LDA gives ScInAlAs3 [No. 156] a mean density of states in a window of roughly ±0.4 eV centred on E_F of 0.313 states/eV per atom.
rev-vdW-DF2 gives neutral interstitial Mo in Mo2S3Te [No. 31] (24 atoms per supercell) a largest host-atom relaxation distance of 0.934 Å.
HSE06@PBE gives a thin (100)-oriented layer of MgZnF4 (t_film ≈ 13 Å, surface ∥ parent {110}_tet) a calculated band-gap energy of 6.6 eV.
Experimentally, Ag2Se (P212121) has a formation enthalpy of -9 kcal/mol (298 K). TPSS predicts that beta-Ag2Se (remark: doubtful: it includes the strain energy of another functional's geometry) has a formation enthalpy of 0.0 eV per atom.
optB88-vdW gives the In3PAs2 (010) surface [No. 44] (19.2 Å thick film) an ionization energy of 5.1 eV.
PBE gives Si5C3 [P3m1] a mean density of states in a window of roughly ±0.4 eV centred on E_F of 0.178 states/eV per atom.
PBEsol gives the LiMg7 (11-20) surface [No. 187] (7.9 Å thick film) a mean nearest-neighbour (NN) spacing of 3.077 Å, a slab thickness between the outermost nuclei of 6.579 Å and a shortest interatomic distance d_min of 2.989 Å.
PBEsol gives EuS [No. 225] a mean density of states in a window of roughly ±0.2 eV centred on E_F of 1.689 states/eV per atom, an average Fermi velocity of 0.858 10⁵ m/s, a spin polarization around the Fermi energy of 92.14 % and a max. atomic spin moment m_s of 6.530 μ_B.
In the lab, the (001) surface of Ni (Fm-3m) shows a work function of 5.22 eV ((001) face). PBE gives the (001) surface of Ni [Fm-3m] (10.5 Å film) a work function Φ of 4.9 eV.
r²SCAN+rVV10 predicts that Ge7Sn3 [No. 44] has a mean density of states in a window of roughly ±0.4 eV centred on E_F of 0.042 states/eV per atom.
MACE-MPA-0 (machine-learned potential) predicts that the (001) surface of SnGe [Pmma] (18.5 Å film, hydrogen-capped) has a surface formation energy with respect to the bulk and H2 molecules of 0.707 J/m2.
HSE06 predicts that half-Heusler YNiSb (remark: doubtful: the run may have ended in a false, metastable or unconverged electronic or spin state) has a calculated band-gap energy of 0.4 eV.
r2SCAN predicts that In2GaSb3 [No. 8] has a lattice parameter a of 7.855 Å, a cell length b of 13.61 Å and a unit-cell edge length c of 4.528 Å.
r²SCAN+rVV10 gives In4AsP3 [No. 215] an estimated Vickers hardness (empirical correlation) of 4.925 GPa, a longitudinal sound speed in the polycrystalline material of 4.720 km/s, a polycrystalline transverse sound velocity of 2.559 km/s and a Θ_D (elastic) of 286.4 K.
PBE predicts that a Cd atom occupying a Pd lattice site (next to 2 Pd, 8 Si and 4 Ti) in TiMoPd2Si4 [No. 123] (1 out of 8) has a mean density of states in a window of roughly ±0.4 eV centred on E_F of 0.452 states/eV per atom.
PBE+D3 gives Na2CdCl4 [No. 55] a cell volume per atom of 24 Å^3/atom.
PBE predicts that a nanosheet of GaSe has an electron affinity of 3.6 eV.
PBEsol predicts that RuIr [No. 187] has a mean density of states in a window of roughly ±0.2 eV centred on E_F of 0.861 states/eV per atom and an average Fermi velocity of 5.614 10⁵ m/s.
PET-OMat-S (machine-learned potential) predicts that the Mg2CdO3 (10-10) surface [No. 164] (5.4 Å thick film) has a surface formation energy of 2.0 J/m2.
r2SCAN gives In3GaAs4 [No. 160] a lattice parameter a of 4.246 Å and a unit-cell edge length c of 41.62 Å.
LDA gives Mn2SbPSe6 [No. 146] (remark: doubtful: it includes the strain energy of another functional's geometry) a formation enthalpy of -0.1 eV per atom.
r2SCAN predicts that the LiSbO3 (11-20) surface [No. 148] (5.2 Å thick film) has a mean nearest-neighbour (NN) spacing of 1.936 Å, a slab thickness between the outermost nuclei of 4.594 Å and a shortest interatomic distance d_min of 1.861 Å.
PBE predicts that a P atom occupying a S lattice site (site 4 of 4) in Cd2Zn3S4Se [No. 8] (1 out of 12) has a ΔE_sub of 2.1 eV.
r2SCAN gives a nanosheet of AgInI4 [No. 10] (1 ML) an ionization energy of 5.8 eV.